First-principles data

crystal; symmetry; system; theory; valence band maximum below the vacuum level [eV]
SnPS3; No. 148; free-standing 2D crystal, 3-layer slab; rev-vdW-DF2; 5.9
AgZnAsO4; I-4; (100) surface, 7.5 Å film; r2SCAN meta-GGA; 6.8
Al3In2P5; No. 160; (11-20) surface, t_film = 6.0 Å; revTPSS; 5.5
AgBSe2; -; thin film exposing the (110) face, thickness ≈ 8 Å, indices referred to the ordered cell; DFT (PBEsol); 5.4